Q: What does PET-MAD-S 1.6 (machine-learned potential) give for CsSn4Bi3 (#123) (remark: doubtful: it relaxed to a cell whose proportions differ from the given one's by over 8%)?
A: The lowest Γ-point phonon frequency excluding acoustic modes (imaginary reported as negative) is 23.09 cm⁻¹.

Q: What does r²SCAN give for YZrCu2Ga2 (#187)?
A: The cell volume per atom is 17.9 Å³/atom.

Q: What does MACE-MPA-0 (machine-learned potential) give for SnSi7C2Ge6 (#44)?
A: The θD from the mean sound velocity is 319.1 K.

Task: estimate the PBEsol+D3 result for AlGa3Se4F4 (P3m1).
Answer: cell volume per atom 20.9 Å³/atom

Task: estimate the PET-OMAD-S (machine-learned potential) result for ZnGa2SnN4 (Pmm2) (remark: without LO-TO splitting).
Answer: highest-frequency Γ mode without LO–TO splitting 668 cm⁻¹

Task: estimate the WC result for SiGe (#164) (+1.5% biaxial strain in the (0001) plane, other dimensions held).
Answer: strain energy 5.870 meV/atom and average in-plane normal stress (+ tensile, − compressive) 2.894 GPa

As measured, InSb (F-43m) has a band gap of 0.18 eV (zincblende, 298 K).
Task: estimate the HSE result for zinc blende InSb.
Answer: calculated Eg (direct) 0.293 eV

Task: estimate the r²SCAN+D3(BJ) result for TlSiS3 (#162) (+1% biaxial strain in the (0001) plane).
Answer: lattice parameter along the a axis 6.385 Å, lattice constant c 6.514 Å, crystallographic density Dx 4.746 g/cm^3, avg. NN distance rNN 2.260 Å, d_min(Si–first shell) 2.131 Å and longest Si–neighbour distance in the first coordination sphere 2.296 Å